First-principles data

r2SCAN shifted to the HSE06 gap predicts that La3(SeO3)4F (P6_3mc) has an onset of direct absorption at 1 per μm of 5.85 eV, a computed onset above band gap of 0.19 eV, an onset of direct absorption at 10 per μm of 6.05 eV, a direct absorption at 589 nm of 0.00 per μm and an efficiency of an ideal solar cell 0.5 μm thick by direct absorption of 0.0 %. r2SCAN predicts that HfTiSnC (P-6m2) has a nearest neighbours (Ti–C) of 2.17 Å, a nearest neighbours (Hf–C) of 2.26 Å, a nearest neighbours (Ti–Sn) of 2.96 Å and a nearest neighbours (Hf–Sn) of 3.06 Å. r2SCAN gives TaFe5Al4 (P4/mmm) a states at Fermi level with spin-orbit coupling of 0.35 per eV per atom and a cohesive energy with spin-orbit coupling of 4.68 eV/atom. r2SCAN predicts that Ag4OF3 (C2/m) has a states at the Fermi level of 0.33 per eV per atom. r2SCAN gives Cs2SnF4 (Cmcm) a distance to the next valence band of 1.56 eV. r2SCAN gives LaTiPt2Zn (I-4m2) a width of hyperbolic range of 0.00 eV and a mean interband ε2 from 800 to 2500 nm of 39. r2SCAN+rVV10 predicts that InSb2Te (P4/mmm) has a plasma frequency of 7.96 eV, a rms Fermi velocity of 13.3 ×10⁵ m/s, a resistivity times mean free path of 10.7 ×10⁻¹⁶ Ω m², a lowest plasma frequency of 7.67 eV, a highest plasma frequency of 8.50 eV and a resistivity times mean free path along best axis of 9.61 ×10⁻¹⁶ Ω m². r2SCAN predicts that Cu3ScTe3 (R-3) has an electron density of states mass of 3.4 m_e, an effective density of conduction states at 300 K of 1.6e+20 per cm³, a distance to the next conduction band of 0.02 eV, a hole mass of 0.37 m_e, a hole density of states mass of 0.71 m_e and an effective density of valence states at 300 K of 1.5e+19 per cm³. r2SCAN predicts that TlCuNpS3 (Cmcm) has an electron mass (along c) of 1.6 m_e, an electron mass (along a) of 2.6 m_e and an electron mass (along b) of 6.6 m_e. r2SCAN gives AgZnAl2 (R3m) an interband ε2 (3 eV) of 12 and an interband ε2 (5 eV) of 2.0. r2SCAN gives TiSb2 (C2/m) a plasma frequency of 3.38 eV, a rms Fermi velocity of 3.72 ×10⁵ m/s, a resistivity times mean free path of 16.7 ×10⁻¹⁶ Ω m², a lowest plasma frequency of 2.65 eV, a highest plasma frequency of 4.05 eV and a resistivity times mean free path along best axis of 11.9 ×10⁻¹⁶ Ω m². r2SCAN predicts that Ag3PdF6 (Fmmm) has an electron mass (along b) of 0.47 m_e, an electron mass (along c) of 3.5 m_e and an electron mass (along a) of 6.2 m_e. r2SCAN+rVV10 gives NiPSe3 (R-3) a nearest neighbours (P–P) of 2.19 Å, a nearest neighbours (P–Se) of 2.20 Å and a nearest neighbours (Ni–Se) of 2.55 Å. HSE06 gives C3H8NO6PZn (P2_1/c) a computed least direct gap of 6.84 eV and a computed band gap with spin-orbit coupling of 6.77 eV. r2SCAN+rVV10 gives KSr2NpCl8 (Pmmm) a hole mass (along b) of 3.6 m_e. r2SCAN predicts that MgCrNi6 (P4/mmm) has a mean field temperature of 413 K, a Curie Weiss temperature of 413 K and a magnon bandwidth of 152 meV.